Calculations on diffusion of the Al vacancy along the Σ7 (321)[-111] symmetric tilt grain boundary in CsCl-type RuAl with PBEsol (remark: not checked against measurements; not relaxed in its magnetic state) yield a lowest-direction migration energy relative to bulk of 0.07 eV and a migration barrier in the easiest direction minus the bulk's, plus the segregation energy of -1.51 eV.
With r2SCAN, we obtain for diffusion of the Si self-interstitial along the Σ11 (113)[1-10] symmetric tilt grain boundary in fluorite CoSi2 (remark: not checked against measurements; may depend on the cell's width; the defect's lowest form includes an antisite, and might come apart) a lowest-direction migration energy relative to bulk of -1.67 eV and a migration barrier in the easiest direction minus the bulk's, plus the segregation energy of -1.79 eV.
With rev-vdW-DF2, we obtain for diffusion of the Al self-interstitial along the coincidence interface of NiAl(110) with two sheets of graphene (coincidence lattice of 9:20 surface meshes, azimuthal rotation 30°, graphene strained by 0.8% and -1.2%) (remark: the same calculation in r2SCAN missed its lab check; an idealized interface; the defect's lowest form includes an antisite, and might come apart) a lowest-direction migration energy relative to bulk of 0.38 eV and a migration barrier in the easiest direction minus the bulk's, plus the segregation energy of -3.94 eV.
With RPBE+D4, we obtain for diffusion of the Ti self-interstitial along the coincidence interface of C54 TiSi2(001) with two sheets of graphene (matched at 1:4 surface cells, rotated by 0.1°, graphene strained by -2.8% and -3.4%, with a the shortest axis and c the longest) (remark: the same calculation in r2SCAN missed its lab check; an idealized interface; the defect's lowest form includes an antisite, and might come apart; its dispersion energy is unsure; a path might leave an antisite behind) a lowest-direction migration energy relative to bulk of 1.41 eV and a migration barrier in the easiest direction minus the bulk's, plus the segregation energy of -2.46 eV.
Calculations on diffusion of the Si self-interstitial along the Σ5 (210)[001] symmetric tilt grain boundary in fluorite NiSi2 with RPBE (remark: not checked against measurements; the defect's lowest form includes an antisite, and might come apart) yield a lowest-direction migration energy relative to bulk of -0.39 eV and a migration barrier in the easiest direction minus the bulk's, plus the segregation energy of -3.76 eV.
Calculations on diffusion of the Al vacancy along the coincidence interface of RuAl(110) with Ti-terminated TiN(111) (13:21 lattice match, 11.3° rotation, strains of 1.7% and -1.2% in TiN) with r2SCAN (remark: this method missed its lab check; an idealized interface; not relaxed in its magnetic state) yield a lowest-direction migration energy relative to bulk of 0.08 eV and a migration barrier in the easiest direction minus the bulk's, plus the segregation energy of -0.83 eV.
Calculations on diffusion of the Si self-interstitial along the coincidence interface of Pnma NiSi(010) with two sheets of graphene (matched at 4:21 surface cells, rotated by 12.6°, graphene strained by 2.4% and 1%) with r²SCAN+rVV10 (remark: the same calculation in r2SCAN missed its lab check; an idealized interface; the defect's lowest form includes an antisite, and might come apart) yield a lowest-direction migration energy relative to bulk of -0.49 eV and a migration barrier in the easiest direction minus the bulk's, plus the segregation energy of -3.46 eV.
Calculations on diffusion of the Co vacancy along the coincidence interface of B20 CoSi(001) with two sheets of graphene (coincidence lattice of 4:15 surface meshes, azimuthal rotation 15°, graphene strained by 0.8% and -3%) with RPBE+D4 (remark: the same calculation in r2SCAN missed its lab check; an idealized interface; not relaxed in its magnetic state; its dispersion energy is unsure; the saddle's electronic state is unsure; the interface was relaxed in a higher electronic state) yield a lowest-direction migration energy relative to bulk of -0.99 eV and a migration barrier in the easiest direction minus the bulk's, plus the segregation energy of -1.68 eV.
Calculations on diffusion of the Al self-interstitial along the Σ7 (321)[-111] symmetric tilt grain boundary in CsCl-type NiAl with r2SCAN (remark: not checked against measurements; a path might leave an antisite behind; may depend on the cell's width; the defect's lowest form includes an antisite, and might come apart) yield a lowest-direction migration energy relative to bulk of 0.63 eV and a migration barrier in the easiest direction minus the bulk's, plus the segregation energy of -3.41 eV.
With r2SCAN, we obtain for diffusion of the W self-interstitial along the coincidence interface of tetragonal WSi2(110) with N-terminated TiN(111) (4:9 lattice match, 0.2° rotation, strains of 1.2% and 0.4% in TiN) (remark: this method missed its lab check; an idealized interface; a path might leave an antisite behind) a lowest-direction migration energy relative to bulk of 0.87 eV and a migration barrier in the easiest direction minus the bulk's, plus the segregation energy of -7.92 eV.
Calculations on diffusion of the Al self-interstitial along the coincidence interface of Al-terminated θ-CuAl2(001) with O-terminated α-quartz SiO2(0001) (3:5 lattice match, 15° rotation, strains of 3.5% and -0.4% in SiO2) with PBEsol (remark: the same calculation in r2SCAN missed its lab check; an idealized interface; may depend on the cell's width; the defect's lowest form includes an antisite, and might come apart) yield a lowest-direction migration energy relative to bulk of 0.13 eV and a migration barrier in the easiest direction minus the bulk's, plus the segregation energy of -1.19 eV.
Calculations on diffusion of the Al interstitial or interstitialcy along the Σ5 (210)[001] symmetric tilt grain boundary in diamond-cubic Si (charge +1) with DD-PBE0 (remark: not checked against measurements; no finite-size charge correction; not relaxed in its magnetic state) yield a lowest-direction migration energy relative to bulk of -0.62 eV.
Calculations on diffusion of the Sc self-interstitial along the Σ11 (113)[1-10] symmetric tilt grain boundary in L12 Al3Sc with PBEsol (remark: not checked against measurements; a path might leave an antisite behind; may depend on the cell's width; the defect's lowest form includes an antisite, and might come apart) yield a lowest-direction migration energy relative to bulk of 0.83 eV and a migration barrier in the easiest direction minus the bulk's, plus the segregation energy of -1.24 eV.
With RPBE, we obtain for diffusion of the Ni self-interstitial along the coincidence interface of NiAl(110) with Ru(0001) (CSL-type match of 8:15 surface cells, in-plane rotation 30°, Ru strain -0.2% and -2.2%) (remark: the same calculation in r2SCAN missed its lab check; an idealized interface; a path might leave an antisite behind; may depend on the cell's width) a lowest-direction migration energy relative to bulk of 0.82 eV and a migration barrier in the easiest direction minus the bulk's, plus the segregation energy of -1.02 eV.
Calculations on diffusion of the Si self-interstitial along the coincidence interface of Si-terminated NiSi2(111) with Si-terminated 3C-SiC(111) (9:13 lattice match, 13.9° rotation, strains of 2.9% and 2.9% in SiC) with r2SCAN (remark: this method missed its lab check; an idealized interface; a path might leave an antisite behind; the defect's lowest form includes an antisite, and might come apart) yield a lowest-direction migration energy relative to bulk of 0.82 eV and a migration barrier in the easiest direction minus the bulk's, plus the segregation energy of -1.89 eV.
With RPBE+D4, we obtain for diffusion of the Al self-interstitial along the coincidence interface of Al-terminated θ-CuAl2(001) with two sheets of graphene (matched at 3:20 surface cells, rotated by 15°, graphene strained by 3.5% and -0.4%) (remark: the same calculation in r2SCAN missed its lab check; an idealized interface; its dispersion energy is unsure; the defect's lowest form includes an antisite, and might come apart) a lowest-direction migration energy relative to bulk of -0.46 eV and a migration barrier in the easiest direction minus the bulk's, plus the segregation energy of -1.18 eV.